Simulation summary

With transition-state theory on optB88-vdW//r²SCAN+rVV10, we obtain for the reaction O-H* + MoOF4 → O-MoOF3* + HF at a full inhibitor layer of acetic acid (bound by AcOH + OH* → C2H3O2* + H2O; 3.4 per nm²) on a-SiO₂ with a surface OH coverage of 4.1 per nm² (1.45 nm² cell, gas at 10 Pa) (remark: not checked against measurements; one patch of a glass that a learned potential made; the slab has a lower form; with estimated vibrations) a log10 of the net rate per site in s⁻¹, ignoring competing reactions (250 °C) of -8.0, a log10 of the net rate per site in s⁻¹, ignoring competing reactions (400 °C) of -6.4 and a log10 of the net rate per site in s⁻¹, ignoring competing reactions (550 °C) of -5.3.